Computed values

pristine W(110) compared with an amorphous Si3N4 surface carrying 4.3 NH2 and 4.3 NH groups per nm², initial uptake of MoCl5 after the inhibitor tris(dimethylamino)(methyl)silane (100 Pa; a layer with a one-molecule gap in each cell wherever it stays), precursor at 10 Pa / transition-state theory on rev-vdW-DF2//r²SCAN+rVV10 (no better than guessing on published processes) (remark: this method missed its lab check on sticking probabilities; first steps on ideal surfaces, not a film's selectivity; one patch of a glass that a learned potential made; the slab has a lower form; this approach missed its lab check on selectivity; uptake on Si3N4 may be too high; uptake on W(110) may be too high) / log10[uptake rate on W(110) / uptake rate on Si3N4] at 250 °C 0.0 / log10[uptake rate on W(110) / uptake rate on Si3N4] at 400 °C 0.5